Simulation summary

ωB97M-V//ωB97X-D3(BJ) run on gaseous RuOF, name: fluorooxoruthenium (remark: a ground state's spin is unsure) finished: O 2p character of the excess-electron orbital in the relaxed anion = 59 %, Ru 4d character of the excess-electron orbital in the relaxed anion = 34 %, root-mean-square orbital radius r_rms of the excess electron (relaxed anion) = 1.4 angstrom
HSE06 run on α-quartz SiO2 (P3221), As on Si's site next to C on Si's site, charge 0, spin 1/2, about C1 symmetry, nucleus: Si with 4 O at 1.61 to 1.62 Å, 3.18 Å from the atom with the most spin (remark: this charge is never the stable one) finished: Voronoi atomic spin population ρ = 0.006 electrons, l = 1 component of the spin population in the atom's PAW sphere = 0.002 electrons, Nd↑ − Nd↓ in the atom's PAW sphere = 0.003 electrons
binary-encounter-Bethe (BEB) theory on Hartree-Fock orbitals with an ωB97M-V threshold run on gaseous ScCl3(NCMe), name: (acetonitrile)trichloroscandium (remark: not checked against measurements; Hartree-Fock's electronic state may differ from DFT's) finished: σ_ion (total, electron impact, 100 eV) = 17.7 Å², σ_ion (total, electron impact, 200 eV) = 13.9 Å², σ_ion (total, electron impact, 500 eV) = 8.13 Å², σ_ion (total, electron impact, 1000 eV) = 4.92 Å²
r2SCAN+rVV10 run on one Cr atom on free-standing monolayer 1H-WSe2 with a vacancy of one W and all its six Se neighbours (remark: this method missed its lab check; the empty opening is metastable) finished: adsorption energy at the most stable site, relative to the isolated atom (positive = bound) = 4.93 eV, energy change on moving one Cr atom from the bulk to its most stable site = -1.18 eV, energy relative to an adatom on the pristine sheet at its deepest site = -4.04 eV